{"formula": "H interstitial in amorphous Ga-Sn-O (Ga:Sn = 1:1)", "case": "site mean", "xc": "HISS", "remark": "a learned potential made the glass; leaves out levels buried in the valence band, so may be too shallow", "filled Kohn-Sham level of H relative to the conduction band minimum (charge -1) [eV]": -2.82}